When TiVS3 in R-3 is calculated with r2SCAN meta-GGA, the pressure derivative of the band gap is -31.7 meV/GPa, the theoretical band gap volume deformation potential is 2.89 eV, the theoretical volume deformation potential of the minimum direct band gap is 2.89 eV, the relative change in magnetic moment per unit volumetric strain, (dM/M)/(dV/V) is 1.00 and the bulk modulus is 91.2 GPa.
We ran r2SCAN meta-GGA on LaBiO4 in C2/c and found that its pressure derivative of the band gap is 19.6 meV/GPa, its theoretical band gap volume deformation potential is -2.36 eV, its theoretical volume deformation potential of the minimum direct band gap is -2.26 eV and its bulk modulus is 120 GPa.
We ran r²SCAN+rVV10 on ordered Hg0.5Cd0.5S in P21/m and found that its pressure derivative of the band gap is 27.1 meV/GPa, its theoretical band gap volume deformation potential is -0.43 eV, its theoretical volume deformation potential of the minimum direct band gap is -0.43 eV and its bulk modulus is 15.7 GPa.
When CaB12H12 in C2/c is calculated with r2SCAN meta-GGA, the pressure derivative of the band gap is 115 meV/GPa, the theoretical band gap volume deformation potential is -2.47 eV, the theoretical volume deformation potential of the minimum direct band gap is -2.59 eV and the bulk modulus is 21.4 GPa.
When Li4(O2)9 in P21/c is calculated with r2SCAN meta-GGA, the pressure derivative of the band gap is -27.4 meV/GPa, the theoretical band gap volume deformation potential is 0.27 eV, the theoretical volume deformation potential of the minimum direct band gap is 0.37 eV, the relative change in magnetic moment per unit volumetric strain, (dM/M)/(dV/V) is 0.02 and the bulk modulus is 9.9 GPa.
We ran r2SCAN meta-GGA on Rb4Au2O in I4/mmm and found that its pressure derivative of the band gap is -130 meV/GPa, its theoretical band gap volume deformation potential is 1.83 eV, its theoretical volume deformation potential of the minimum direct band gap is 1.67 eV and its bulk modulus is 14.0 GPa.
When LiNbO3-type NiTiO3 is calculated with r²SCAN+U, the pressure derivative of the band gap is -10.8 meV/GPa, the theoretical band gap volume deformation potential is 2.13 eV, the theoretical volume deformation potential of the minimum direct band gap is 1.93 eV, the relative change in magnetic moment per unit volumetric strain, (dM/M)/(dV/V) is 0.09 and the bulk modulus is 198 GPa.
When BaSrZr2O6 in Cmmm is calculated with r2SCAN meta-GGA, the pressure derivative of the band gap is 10.4 meV/GPa, the theoretical band gap volume deformation potential is -1.62 eV, the theoretical volume deformation potential of the minimum direct band gap is -0.28 eV and the bulk modulus is 156 GPa.
We ran r²SCAN+rVV10 on C16H20Gd2O20S2 in P-1 and found that its pressure derivative of the band gap is -55.2 meV/GPa, its theoretical band gap volume deformation potential is 1.54 eV, its theoretical volume deformation potential of the minimum direct band gap is 1.37 eV, its relative change in magnetic moment per unit volumetric strain, (dM/M)/(dV/V) is 0.00 and its bulk modulus is 27.9 GPa.
When C13H9N5O2 in P-1 is calculated with r²SCAN+rVV10, the pressure derivative of the band gap is -70.7 meV/GPa, the theoretical band gap volume deformation potential is 0.96 eV, the theoretical volume deformation potential of the minimum direct band gap is 1.14 eV and the bulk modulus is 13.6 GPa.
When RbMnP2O7 in P21/c is calculated with r²SCAN+U, the pressure derivative of the band gap is -3.6 meV/GPa, the theoretical band gap volume deformation potential is 0.21 eV, the theoretical volume deformation potential of the minimum direct band gap is 0.20 eV, the relative change in magnetic moment per unit volumetric strain, (dM/M)/(dV/V) is 0.10 and the bulk modulus is 56.6 GPa.
When RbTl5Cl6 in C2/m is calculated with r²SCAN+rVV10, the pressure derivative of the band gap is -135 meV/GPa, the theoretical band gap volume deformation potential is 3.21 eV, the theoretical volume deformation potential of the minimum direct band gap is 3.15 eV and the bulk modulus is 23.7 GPa.